We ran r²SCAN on VGa3 in I4/mmm and found that its distance between nearest gallium atoms is 2.62 angstrom and its V–Ga nearest-neighbor distance is 2.62 angstrom.
We ran r²SCAN on Y2Ni2Ga in Cmmm and found that its distance between nearest nickel atoms is 2.40 angstrom, its Ni–Ga nearest-neighbor distance is 2.65 angstrom and its Y–Ni nearest-neighbor distance is 2.80 angstrom.
We ran r²SCAN on Ga₂CrPuO₈ in Cmmm and found that its Cr–O nearest-neighbor distance is 1.88 angstrom, its Ga–O nearest-neighbor distance is 1.97 angstrom and its Pu–O nearest-neighbor distance is 2.03 angstrom.
We ran r²SCAN on Ba₆Au₂Al in Immm and found that its distance between nearest gold atoms is 2.94 angstrom, its Ba–Au nearest-neighbor distance is 3.30 angstrom and its Ba–Al nearest-neighbor distance is 3.59 angstrom.
We ran r2SCAN+U on CuRuF6 in P-1 and found that its Ru–F nearest-neighbor distance is 1.87 angstrom and its Cu–F nearest-neighbor distance is 1.92 angstrom.
We ran r²SCAN on HfRh₆SiP₃ in P6̄ and found that its Rh–P nearest-neighbor distance is 2.22 angstrom, its Rh–Si nearest-neighbor distance is 2.45 angstrom and its Hf–P nearest-neighbor distance is 2.88 angstrom.
When Tl₂RuOF₅ in I4mm is calculated with r²SCAN, the Ru–O nearest-neighbor distance is 1.77 angstrom, the Ru–F nearest-neighbor distance is 1.91 angstrom and the Tl–F nearest-neighbor distance is 2.95 angstrom.
When Ag₃OsBr₆Cl₂ in C2/m is calculated with r2SCAN+rVV10, the Os–Br nearest-neighbor distance is 2.47 angstrom and the Ag–Cl nearest-neighbor distance is 2.49 angstrom.
We ran r²SCAN on K₂Hg₂IrO₆ in C2/m and found that its Ir–O nearest-neighbor distance is 1.86 angstrom, its Hg–O nearest-neighbor distance is 2.01 angstrom and its K–O nearest-neighbor distance is 2.69 angstrom.
When Mn₁₃Si₃ in P4mm is calculated with r²SCAN, the distance between nearest manganese atoms is 2.52 angstrom and the Mn–Si nearest-neighbor distance is 2.57 angstrom.
When Cs₂RhAgH₆ in P3̄m1 is calculated with r²SCAN, the Rh–H nearest-neighbor distance is 1.67 angstrom, the Ag–H nearest-neighbor distance is 2.20 angstrom and the Cs–H nearest-neighbor distance is 3.19 angstrom.
We ran r²SCAN on Mg₆NiPt₅ in Cmmm and found that its Mg–Pt nearest-neighbor distance is 2.67 angstrom and its Mg–Ni nearest-neighbor distance is 2.70 angstrom.
When V₆Zn₇ in R3̄m is calculated with r²SCAN, the distance between nearest vanadium atoms is 2.12 angstrom, the distance between nearest zinc atoms is 2.41 angstrom and the V–Zn nearest-neighbor distance is 2.70 angstrom.
When ordered K₁.₅Na₀.₅Po in Ibam is calculated with r2SCAN+rVV10, the Na–Po nearest-neighbor distance is 3.26 angstrom and the K–Po nearest-neighbor distance is 3.46 angstrom.
When PtAuZn₂ in Pmm2 is calculated with r²SCAN, the Pt–Zn nearest-neighbor distance is 2.68 angstrom and the Au–Zn nearest-neighbor distance is 2.70 angstrom.
When SrCuMnS₃ in P2₁/m is calculated with r²SCAN, the Cu–S nearest-neighbor distance is 2.27 angstrom, the Mn–S nearest-neighbor distance is 2.49 angstrom and the Sr–S nearest-neighbor distance is 2.99 angstrom.
When Rb2(HTe)(SeH) in Pm is calculated with r2SCAN+rVV10, the H–Se nearest-neighbor distance is 1.47 angstrom, the H–Te nearest-neighbor distance is 1.67 angstrom and the Rb–H nearest-neighbor distance is 3.19 angstrom.
We ran r²SCAN on MnPd₅Cu₂ in I4/mmm and found that its Mn–Pd nearest-neighbor distance is 2.68 angstrom, its Pd–Cu nearest-neighbor distance is 2.68 angstrom and its distance between nearest palladium atoms is 2.68 angstrom.
When Rb2TlPaBr8 in P2/m is calculated with r2SCAN+rVV10, the Pa–Br nearest-neighbor distance is 2.70 angstrom, the Tl–Br nearest-neighbor distance is 3.10 angstrom and the Rb–Br nearest-neighbor distance is 3.23 angstrom.
When YMoN₃ in Ama2 is calculated with r²SCAN, the Mo–N nearest-neighbor distance is 1.78 angstrom and the Y–N nearest-neighbor distance is 2.32 angstrom.
When Mg₂Zn₆Ga in P3̄m1 is calculated with r²SCAN, the distance between nearest zinc atoms is 2.53 angstrom, the Zn–Ga nearest-neighbor distance is 2.59 angstrom and the Mg–Zn nearest-neighbor distance is 2.97 angstrom.
When NbSn₂ in P6₂22 is calculated with r²SCAN, the Nb–Sn nearest-neighbor distance is 2.92 angstrom.
We ran r²SCAN on AgRuO₄ in P1̄ and found that its distance between nearest oxygen atoms is 1.41 angstrom, its Ru–O nearest-neighbor distance is 1.76 angstrom and its Ag–O nearest-neighbor distance is 2.20 angstrom.
When CrMnIrGa in F4̄3m is calculated with r²SCAN, the Cr–Ga nearest-neighbor distance is 2.62 angstrom, the Cr–Mn nearest-neighbor distance is 2.62 angstrom and the Mn–Ir nearest-neighbor distance is 2.62 angstrom.
We ran r²SCAN on Ti₂Pd₂InBi in I4̄2d and found that its Ti–Pd nearest-neighbor distance is 2.64 angstrom, its Pd–In nearest-neighbor distance is 2.69 angstrom and its Pd–Bi nearest-neighbor distance is 2.72 angstrom.
When Sc2Zn2Al in P4/mbm is calculated with r²SCAN, the distance between nearest zinc atoms is 2.47 angstrom, the Zn–Al nearest-neighbor distance is 2.64 angstrom and the Sc–Zn nearest-neighbor distance is 2.78 angstrom.
We ran r2SCAN+rVV10 on La₃FeBi in R3m and found that its La–Fe nearest-neighbor distance is 2.47 angstrom and its La–Bi nearest-neighbor distance is 3.69 angstrom.
When Fe₃Pt₅ in Cmmm is calculated with r²SCAN, the Fe–Pt nearest-neighbor distance is 2.64 angstrom.
When Sr₃In₄Al₂ in C2/m is calculated with r²SCAN, the In–Al nearest-neighbor distance is 2.76 angstrom and the Sr–In nearest-neighbor distance is 3.38 angstrom.
We ran r²SCAN on CaPt₃Ge in P4mm and found that its Pt–Ge nearest-neighbor distance is 2.33 angstrom and its Ca–Pt nearest-neighbor distance is 2.97 angstrom.
We ran r²SCAN on YZrCo₆B₄ in Pmmm and found that its Co–B nearest-neighbor distance is 2.04 angstrom, its Zr–Co nearest-neighbor distance is 2.85 angstrom and its Y–B nearest-neighbor distance is 2.88 angstrom.
When CaCuF₆ in P1̄ is calculated with r²SCAN, the Cu–F nearest-neighbor distance is 1.75 angstrom and the Ca–F nearest-neighbor distance is 2.27 angstrom.